{"compound": "MgSnO3", "space_group": "R32", "method": "DD-r2SCANH with spin-orbit coupling", "DD-r²SCANH E_g(min. direct) − E_g(fundamental) [eV]": 0.08}
{"compound": "ordered Hg0.2Cd0.8Te", "space_group": "I-4, #82", "method": "DD-r2SCANH with spin-orbit coupling", "DD-r²SCANH E_g(min. direct) − E_g(fundamental) [eV]": 0.00}
{"compound": "Ba2Bi2O5", "space_group": "P2_1/c, #14", "method": "DD-r2SCANH with spin-orbit coupling", "DD-r²SCANH E_g(min. direct) − E_g(fundamental) [eV]": 0.12}
{"compound": "LiNdTi2O6", "space_group": "Pmc2_1, #26", "method": "DD-r2SCANH", "remark": "4f levels left out", "DD-r²SCANH E_g(min. direct) − E_g(fundamental) [eV]": 0.08}
{"compound": "Rb2NaZn2H5C4O14", "space_group": "P2_1/c, #14", "method": "DD-r2SCANH with spin-orbit coupling", "DD-r²SCANH E_g(min. direct) − E_g(fundamental) [eV]": 0.00}
{"compound": "CdRh2O4", "space_group": "Fd-3m, #227", "method": "DD-r2SCANH with spin-orbit coupling", "DD-r²SCANH E_g(min. direct) − E_g(fundamental) [eV]": 0.00}
{"compound": "CdSiN2", "space_group": "Pna2_1, #33", "method": "DD-r2SCANH with spin-orbit coupling", "DD-r²SCANH E_g(min. direct) − E_g(fundamental) [eV]": 0.54}
{"compound": "ordered ZnSn0.5Si0.5N2", "space_group": "Pmn2_1, #31", "method": "DD-r2SCANH with spin-orbit coupling", "DD-r²SCANH E_g(min. direct) − E_g(fundamental) [eV]": 0.00}
{"compound": "B-Nb2O5", "space_group": "C2/c, #15", "method": "DD-r2SCANH with spin-orbit coupling", "DD-r²SCANH E_g(min. direct) − E_g(fundamental) [eV]": 0.15}
{"compound": "Ca2PN3", "space_group": "Cmce, #64", "method": "DD-r2SCANH", "DD-r²SCANH E_g(min. direct) − E_g(fundamental) [eV]": 0.04}
{"compound": "SnSb4Se8", "space_group": "F-43m, #216", "method": "DD-r2SCANH with spin-orbit coupling", "DD-r²SCANH E_g(min. direct) − E_g(fundamental) [eV]": 0.41}
{"compound": "(NH4)2NaInF6", "space_group": "Fm-3m", "method": "DD-r2SCANH with spin-orbit coupling", "DD-r²SCANH E_g(min. direct) − E_g(fundamental) [eV]": 0.04}
{"compound": "Ag2CdGeS4", "space_group": "Pna2_1, #33", "method": "DD-r2SCANH with spin-orbit coupling", "DD-r²SCANH E_g(min. direct) − E_g(fundamental) [eV]": 0.00}
{"compound": "Al2GeTe", "space_group": "I-42d", "method": "DD-r2SCANH with spin-orbit coupling", "DD-r²SCANH E_g(min. direct) − E_g(fundamental) [eV]": 0.00}
{"compound": "Lu2Hf2O7", "space_group": "C2/m, #12", "method": "DD-r2SCANH with spin-orbit coupling", "DD-r²SCANH E_g(min. direct) − E_g(fundamental) [eV]": 0.20}
{"compound": "Sr2HoNbO6", "space_group": "Fm-3m, #225", "method": "DD-r2SCANH", "remark": "4f levels left out", "DD-r²SCANH E_g(min. direct) − E_g(fundamental) [eV]": 0.00}